DFT results

1. Ca2Ni16Zn (R3m): r²SCAN net magnetic moment μ 0.46 μB/atom
2. La3Co2Ge2 (Immm): r²SCAN net magnetic moment μ 0.31 μB/atom
3. Cs2EuI2Cl2 (I4/mmm): r2SCAN+rVV10 net magnetic moment μ 1.00 μB/atom
4. Na2O6OsRu (P2_1/c): r²SCAN net magnetic moment μ 0.00 μB/atom
5. AuGeV6 (Pm-3): r²SCAN net magnetic moment μ 0.00 μB/atom
6. FeIr2 (I4/mmm): r²SCAN net magnetic moment μ 0.00 μB/atom
7. Ba3CuO9Pu2 (C2/m): r²SCAN net magnetic moment μ 0.00 μB/atom
8. Ce2NpO6 (P-3m1): r²SCAN net magnetic moment μ 0.33 μB/atom
9. CuLa2O6Pt (P2_1/m): r²SCAN net magnetic moment μ 0.00 μB/atom
10. CrHgO6Se (C2): r²SCAN net magnetic moment μ 0.00 μB/atom
11. Mg3O20Ti9 (P1): r2SCAN+U net magnetic moment μ 0.03 μB/atom
12. Na3PaS8Y3 (R-3m): r²SCAN net magnetic moment μ 0.07 μB/atom
13. B3PuW (P2_1/m): r²SCAN net magnetic moment μ 0.00 μB/atom
14. F7NaPu2 (R-3m): r2SCAN+U net magnetic moment μ 0.00 μB/atom
15. Ca2Co3FeO12Sr2 (Pm): r2SCAN+U net magnetic moment μ 0.65 μB/atom
16. FeS4Ta2 (P-3m1): r2SCAN+rVV10 net magnetic moment μ 0.00 μB/atom
17. O6Rb (C2/c): r²SCAN net magnetic moment μ 0.00 μB/atom
18. MnGaB (Cmmm): r²SCAN net magnetic moment μ 0.00 μB/atom
19. MnSTe (P3m1): r2SCAN+rVV10 net magnetic moment μ 1.03 μB/atom
20. Cl5Fr2V (P4/mmm): r2SCAN+U+rVV10 net magnetic moment μ 0.00 μB/atom
21. AlCoHfNi (F-43m): r²SCAN net magnetic moment μ 0.50 μB/atom
22. CeGe3Ir (I4mm): r²SCAN net magnetic moment μ 0.00 μB/atom
23. F4PuTl (P4/mmm): r²SCAN net magnetic moment μ 0.00 μB/atom
24. CoLiO7P2 (P1): r2SCAN+U net magnetic moment μ 0.00 μB/atom
25. Cu3FeSc4 (P4/mmm): r²SCAN net magnetic moment μ 0.00 μB/atom
26. Zr3TaCo8 (R3m): r²SCAN net magnetic moment μ 0.76 μB/atom
27. CrPtZr2 (P4/mmm): r²SCAN net magnetic moment μ 0.17 μB/atom
28. GeLaV (P4/nmm): r²SCAN net magnetic moment μ 0.00 μB/atom
29. IrMg2O8Rh (Cmmm): r²SCAN net magnetic moment μ 0.17 μB/atom
30. Ga2Ti4Zr (Cmmm): r²SCAN net magnetic moment μ 0.00 μB/atom
31. B2EuSe4 (I422): r²SCAN net magnetic moment μ 1.00 μB/atom
32. alpha-CuMoO4 (P-1): r²SCAN net magnetic moment μ 0.06 μB/atom